Computed values

Compound, Symmetry, Functional, Compression modulus [GPa]
BeAlON, P-3m1, r2SCAN, 243
B2 VRu, Pm-3m, PBE, 243
VIr3Ge4, Pm, r2SCAN, 158
CdPdF6, R-3, r²SCAN+rVV10, 44
Tl₂PbF₆, P3̄m1, r²SCAN+rVV10, 37
PbPdF6, R-3, r²SCAN+rVV10, 30
CeRhIn, P-62m, PBE, 97
RbBeH3, Pm-3m, r2SCAN, 51
YCuAl₂, R3̄m, r2SCAN, 95
CsInP₂, P2₁, r²SCAN+rVV10, 31
La₃Mo₄O₁₆F, P1̄, r²SCAN+rVV10, 66
Th3Ir2AuGa3, P-62m, r2SCAN, 131